First-principles data

r2SCAN+rVV10 run on monoclinic Hf0.5Zr0.5O2, space group P21/c, doped with yttrium (6.25% of cation sites) and containing 1.56% compensating oxygen vacancies, clamped to the polar phase's (111) plane at 0% biaxial strain, in its own lowest orientation, one quasi-random Hf15Zr15Y2O63 cell (remark: the monoclinic phase is strongly distorted) finished: mean Bader charge of Y = 2.26 e, mean Bader charge of Hf = 2.73 e, mean Bader charge of Zr = 2.69 e, mean Bader charge of O = -1.36 e
r2SCAN+rVV10 run on polar orthorhombic (Pca21) ZrO2 with Y on 6.25% of the cation sites and compensating vacancies on 1.56% of the O sites, clamped to the polar phase's (001) plane at -3% biaxial strain, in its own lowest orientation, one quasi-random Zr30Y2O63 cell finished: mean Bader charge of Y = 2.23 e, mean Bader charge of Zr = 2.68 e, mean Bader charge of O = -1.35 e
r2SCAN+rVV10 run on tetragonal (P42/nmc) Hf0.5Zr0.5O2 with Y on 12.5% of the cation sites and compensating vacancies on 3.12% of the O sites, clamped to the polar phase's (001) plane at 0% biaxial strain, in its own lowest orientation, one quasi-random Hf14Zr14Y4O62 cell (remark: the tetragonal cell is distorted, and is tetragonal only on average) finished: mean Bader charge of Y = 2.26 e, mean Bader charge of Hf = 2.73 e, mean Bader charge of Zr = 2.69 e, mean Bader charge of O = -1.37 e